At the r²SCAN+rVV10 level, MgAl2S4 (R-3m) shows a mass density of 2.39 g/cm3 and a cohesive energy Ec of 4.46 eV per atom.
At the r2SCAN level, Ca₅Sr₂N₁₀ (No. 12) shows a mass density of 3.38 g/cm3, an energy above the convex hull of competing phases of 37 meV/atom, a cohesive energy Ec of 4.33 eV per atom and a density of states at the Fermi energy of 0.34 per eV per atom.
At the r²SCAN+U level, NiMg₂O₃ (No. 151) shows a mass density of 4.65 g/cm3 and an energy above the convex hull of competing phases of 3 meV/atom.
At the PBE level, TaZrBN (No. 63) shows a mass density of 10.44 g/cm3, an energy above the convex hull of competing phases of 69 meV/atom, a cohesive energy Ec of 7.67 eV per atom and a density of states at the Fermi energy of 0.35 per eV per atom.
According to r2SCAN, Rb2As4O7 (C2) has a mass density of 3.43 g/cm3, an energy above the convex hull of competing phases of 3 meV/atom and a cohesive energy Ec of 4.02 eV per atom.
According to r²SCAN+rVV10, PtI₃Cl (No. 2) has a mass density of 6.27 g/cm3, an energy above the convex hull of competing phases of 26 meV/atom and a cohesive energy Ec of 2.64 eV per atom.
At the r2SCAN level, SrGaSn (P63/mmc) shows a mass density of 5.38 g/cm3, an energy above the convex hull of competing phases of -15 meV/atom, a cohesive energy Ec of 3.27 eV per atom and a density of states at the Fermi energy of 0.17 per eV per atom.
As measured, Li2MoO3 (α, cubic, Fm-3m) has a density of 4.89 g/cm³ (X-ray density, X-ray diffraction). At the r²SCAN+U level, lithium molybdate(IV) (No. 12) shows a mass density of 4.67 g/cm3 and an energy above the convex hull of competing phases of 7 meV/atom.
At the r²SCAN+rVV10 level, ordered PdSe₀.₅S₁.₅ (No. 9) shows a mass density of 5.26 g/cm3, an energy above the convex hull of competing phases of 29 meV/atom and a cohesive energy Ec of 3.78 eV per atom.
According to r2SCAN, Co₃MgB₂ (No. 191) has a mass density of 6.22 g/cm3, an energy above the convex hull of competing phases of 16 meV/atom, a cohesive energy Ec of 4.89 eV per atom and a density of states at the Fermi energy of 0.26 per eV per atom.
According to r²SCAN+U, Ni₂Li₇Cl₁₁ (No. 12) has a mass density of 2.44 g/cm3.
At the r2SCAN level, GaMgLa (No. 74) (ISPIN = 1) shows a mass density of 5.37 g/cm3, a cohesive energy Ec of 3.28 eV per atom and a density of states at the Fermi energy of 0.427 per eV per atom.
According to r²SCAN+rVV10, Re₂MoSe₄ (No. 2) has a mass density of 8.81 g/cm3 and a cohesive energy Ec of 5.24 eV per atom.
According to r2SCAN, W₂Ta₂K₃O₁₂ (No. 123) has a mass density of 7.12 g/cm3, an energy above the convex hull of competing phases of 25 meV/atom, a cohesive energy Ec of 6.24 eV per atom and a density of states at the Fermi energy of 0.13 per eV per atom.
According to r²SCAN+U, Fe₂MgF₇ (No. 2) has a mass density of 3.82 g/cm3 and an energy above the convex hull of competing phases of 28 meV/atom.
According to PBE, AlTi₂B₆ (No. 166) has a mass density of 4.06 g/cm3, a cohesive energy Ec of 6.42 eV per atom and a density of states at the Fermi energy of 0.20 per eV per atom.
According to r²SCAN+rVV10, AlBiBaS₄ (No. 14) has a mass density of 4.59 g/cm3, an energy above the convex hull of competing phases of 47 meV/atom and a cohesive energy Ec of 4.34 eV per atom.
At the r2SCAN level, Os2VAl (P4/mmm) shows a mass density of 14.11 g/cm3, an energy above the convex hull of competing phases of 23 meV/atom and a cohesive energy Ec of 6.68 eV per atom.
According to r2SCAN, Pd₂Lu₅Sb (No. 140) has a mass density of 10.59 g/cm3, an energy above the convex hull of competing phases of -15 meV/atom, a cohesive energy Ec of 4.86 eV per atom and a density of states at the Fermi energy of 0.44 per eV per atom.
According to r²SCAN+rVV10, Na6FeCl8 (Fm-3m) has a mass density of 2.36 g/cm3, an energy above the convex hull of competing phases of 4 meV/atom and a cohesive energy Ec of 3.42 eV per atom.
According to r2SCAN, Ga₂Ni (No. 225) (ISPIN = 1) has a mass density of 7.39 g/cm3, a cohesive energy Ec of 3.76 eV per atom and a density of states at the Fermi energy of 0.39 per eV per atom.
At the r²SCAN+rVV10 level, CsBaCl3 (I4/mcm) shows a mass density of 3.20 g/cm3, an energy above the convex hull of competing phases of 86 meV/atom and a cohesive energy Ec of 4.06 eV per atom.
According to r2SCAN, Ga₂Co (No. 123) has a mass density of 7.52 g/cm3, a cohesive energy Ec of 3.67 eV per atom and a density of states at the Fermi energy of 0.517 per eV per atom.
According to r²SCAN+rVV10, ThNiTe (No. 62) has a mass density of 10.10 g/cm3, an energy above the convex hull of competing phases of 57 meV/atom, a cohesive energy Ec of 5.49 eV per atom and a density of states at the Fermi energy of 0.27 per eV per atom.